## aluminum nitride (AlN), pair made of Ca replacing Al and Ga replacing Al, charge +1, spin 1, about C1 symmetry, nucleus: N with 3 Al at 1.91 to 1.94 Å and 1 Ca at 2.23 Å, 3.75 Å from the atom with the most spin
DFT-HSE06 results
integrated p spin density inside the atomic PAW sphere: 0.494 electrons

## baddeleyite-type hafnium oxide, pair made of La replacing Hf and La replacing Hf, charge -1, spin 1/2, about C1 symmetry, nucleus: O with 3 Hf at 2.05 to 2.17 Å, 2.8 Å from the atom with the most spin
DFT-HSE06 results
remark: this charge is never the stable one
integrated p spin density inside the atomic PAW sphere: 0.028 electrons

## monoclinic zirconia in P2$_{1}$/c, No. 14, pair made of Ge replacing Zr and an O self-interstitial, charge +1, spin 1/2, about C1 symmetry, nucleus: O with 3 Zr at 2.05 to 2.15 Å, 2.98 Å from the atom with the most spin
DFT-HSE06 results
integrated p spin density inside the atomic PAW sphere: 0.028 electrons

## α-alumina, pair made of N replacing O and Zn replacing Al, charge 0, spin 1, about C1 symmetry, nucleus: O with 4 Al at 1.85 to 2.01 Å, 2.63 Å from the atom with the most spin
DFT-HSE06 results
integrated p spin density inside the atomic PAW sphere: 0.037 electrons